We ran derived from HSE06, and from the study of a defect (r²SCAN, against HSE06's band edges) on iron replacing lutetium (Fe(Lu)) in Lu₃BiS₆ in No. 206 and found that its depth of the Fe acceptor level from the nearest band edge is 1.04 eV.